CaIn2SnO6 in R3, neutral H interstitial, 30-atom cell, from the pure elements; LDA (remark: doubtful: it includes the strain energy of another functional's geometry); defect formation energy 0.21 eV
TaTe4Cl in #15; PET-OMAD-S+D3(BJ) (machine-learned potential); cell volume per atom 25.9 Å^3/atom
CsVCl6 in #12; HSE06; lattice constant a 10.87 angstrom; lattice constant b 7.376 angstrom; lattice parameter c 8.167 angstrom; crystal density 2.456 g/cm3; average distance from each atom to its closest neighbor 2.427 angstrom; lattice angle β of the conventional cell 125.0 °
SbPS4 (antimony thiophosphate) in #20, (1 1 0)-oriented surface, 5.4-Å-thick slab; LDA (remark: doubtful: it includes the strain energy of another functional's geometry); surface energy per unit area 0.10 J/m²
Cs2PtCl2Br2 in #25, tellurium incorporated on the bromine sublattice (Te_Br), 1-in-8 replacement; WC; M_tot per cell 1 μB; maximum local spin moment 0.740 μB
Zn4SSe2Te in #160, (11-20)-oriented surface, 10.0-Å-thick slab; vdW-DF3-opt2 (remark: doubtful: it includes the strain energy of another functional's geometry); surface energy per unit area 0.41 J/m²
Nb3Si2 in #127, zirconium incorporated on the niobium sublattice (Zr_Nb) (6-fold site), 1-in-18 replacement; HSEsol; average DOS within approximately ±0.4 eV of the Fermi level 0.427 states/eV per atom
AlCu in #11, (0 1 0)-oriented surface, 6.0-Å-thick slab; vdW-DF-C09; average DOS within approximately ±0.2 eV of the Fermi level 0.429 states/eV per atom
LaRuCoB2 in #119, (1 0 0)-oriented surface, 5.6-Å-thick slab; r2SCAN; surface energy per unit area 2.31 J/m²
SbBO3, zinc incorporated on the antimony sublattice (Zn_Sb) in a sheet, 1-in-6 replacement; BEEF-vdW (remark: doubtful: it includes the strain energy of another functional's geometry); substitution energy 2.06 eV
HfAuAl in P-62m, (10-10) surface, 5.8 Å film; r2SCAN; work function φ 3.90 eV
In3GaBi4 in #215, silicon incorporated on the gallium sublattice (Si_Ga), 1-in-4 replacement; r2SCAN; average DOS within approximately ±0.4 eV of the Fermi level 0.419 states/eV per atom
Au (gold) in #225, (10-11)-oriented surface, 12.1-Å-thick slab; TM (remark: doubtful); work function φ 5.08 eV; vs experiment: Au (Fm-3m): work function 5.31 eV (photoelectric)
Ba2Au in #140, (1 0 0)-oriented surface, 7.8-Å-thick slab; r2SCAN; work function φ 2.34 eV
Si6C5Ge in #21, neutral silicon-on-germanium antisite defect (Si_Ge), 48 atoms per supercell, pure elements as reference; PBEsol (remark: doubtful: the cell isn't fully relaxed); defect formation energy -0.28 eV
CoGa2 in Cmcm, (001) surface, 6.9 Å film; HISS; average DOS within approximately ±0.2 eV of the Fermi level 0.453 states/eV per atom
TaMoN in #8, (0 1 0)-oriented surface, 7.3-Å-thick slab; r2SCAN; average DOS within approximately ±0.2 eV of the Fermi level 0.557 states/eV per atom
Ba2Pt2Al3 in #12; PBEsol; average DOS within approximately ±0.4 eV of the Fermi level 0.561 states/eV per atom; polycrystalline shear modulus in the Voigt-Reuss-Hill approximation 31.54 GPa; Hill Young's modulus EH 82.08 GPa; maximum zone-centre phonon frequency ω_max of the modelled cell 322.7 cm⁻¹; Voigt-Reuss-Hill Poisson ratio ν_VRH 0.301; longitudinal wave speed cL in a polycrystal 3.823 km s⁻¹
Ti2RhPtCu2Al2 in #115, neutral aluminum-on-copper antisite defect (Al_Cu) (site 2 of 2), supercell of 32 atoms; PBEsol; average DOS within approximately ±0.4 eV of the Fermi level 0.503 states/eV per atom
NiTi in #62, (0 1 0)-oriented surface, 8.1-Å-thick slab; PBEsol; work function φ 4.41 eV
Nb2Te3 in #11; HSE06; average DOS within approximately ±0.4 eV of the Fermi level 0.363 states/eV per atom
HfTi2In in #123; r2SCAN; lattice constant a 4.266 angstrom; lattice parameter c 4.210 angstrom
Lu2PbCl2 in #166; r2SCAN+D3(BJ); average DOS within approximately ±0.2 eV of the Fermi level 0.116 states/eV per atom
EuTiO3Cl, slab model of the (100) surface, roughly 9 Å in thickness, outermost O sites occupied by S; HSE06; ionization potential (IP) 7.49 eV